Simulation summary

DFT-HSE06 gives gadolinium at the magnesium position in B1 magnesium oxide (charge state +1) an onsite force constant Φii of the gadolinium atom along any direction of 23.7 eV/Å².